Simulation summary

Compound & Space group & Case & Functional & Result \\
\hline
tetragonal intermetallic Ca2YGa3 & P4/mmm & - & optB88-vdW & density of states within about 0.2 eV of the Fermi energy 0.461 states/eV per atom \\
Ni5SbTe2 & I4/mmm & - & rVV10 & density of states within about 0.2 eV of the Fermi energy 0.773 states/eV per atom \\
hexagonal intermetallic Au2Cu3In & P-6m2 & - & LDA & density of states within about 0.2 eV of the Fermi energy 0.266 states/eV per atom \\
tetragonal calcium palladium silicide CaPd5Si & P4/mmm & - & HSE06 & density of states within about 0.2 eV of the Fermi energy 0.202 states/eV per atom \\
CSnZr2 MAX phase & - & - & MS1 & density of states within about 0.2 eV of the Fermi energy 0.389 states/eV per atom \\
Ti2W3N5 & P-6m2 & - & LDA & density of states within about 0.2 eV of the Fermi energy 0.313 states/eV per atom \\
cubic nickel copper telluride NiCuTe & F-43m & biaxially strained by -1% in the (001) plane & HSE06 & density of states within about 0.2 eV of the Fermi energy 0.388 states/eV per atom; ⟨vF⟩ 7.930 10⁵ m/s; total energy per atom referenced to zero strain 0.594 meV per atom; mean in-plane stress (negative in compression) -0.669 GPa \\
hexagonal ZrO & P-62m & - & MS2 & density of states within about 0.2 eV of the Fermi energy 0.029 states/eV per atom \\
Nb6Cr & C2/m & - & PBEsol & density of states within about 0.2 eV of the Fermi energy 1.262 states/eV per atom \\
orthorhombic intermetallic TaW2Ti & Imm2 & constrained to the TaW2Mo lattice & LDA & density of states within about 0.2 eV of the Fermi energy 0.893 states/eV per atom; ⟨vF⟩ 4.384 10⁵ m/s \\
CaAg3Ge & P4mm & - & WC & density of states within about 0.2 eV of the Fermi energy 0.471 states/eV per atom \\
tetragonal intermetallic CaAuHg3 & I4mm & constrained to the CaAuZn3 lattice & PBEsol & density of states within about 0.2 eV of the Fermi energy 0.398 states/eV per atom \\